Calculated properties

| Crystal | Symmetry | Method | Result |
|---|---|---|---|
| nickel indium tantalum selenide NiInTaSe<sub>3</sub> | P2<sub>1</sub>/m | r2SCAN | d<sub>NN</sub>(Ni–Se) 2.35 Å; d<sub>NN</sub>(Ta–Se) 2.50 Å; d<sub>NN</sub>(In–Se) 3.04 Å |
| calcium platinum phosphide CaPt<sub>4</sub>P<sub>6</sub> | C2/c | r2SCAN | d<sub>NN</sub>(P–P) 2.18 Å; d<sub>NN</sub>(Pt–P) 2.35 Å; d<sub>NN</sub>(Ca–Pt) 2.80 Å |